crystal; case; method; remark; ⁹¹Zr anisotropic hyperfine coupling constant b (A∥ = a + 2b) [MHz]
baddeleyite (zirconium dioxide); silver replacing zirconium, charge 0, spin 1/2, about C1 symmetry, nucleus: Zr with 7 O at 2.06 to 2.25 Å, 4.76 Å from the atom with the most spin; DD-PBE0 on HSE06 geometries; "a lower, rearranged state exists; the isotropic part lacks core polarization"; -0.62